* NiTa2S2O4 in Cm: PBEsol (remark: doubtful: the cell and its end members may not have kept one structure) formation energy referenced to the P42/mnm phases of NiTa2O6 and NiTa2S6 131.3 meV/atom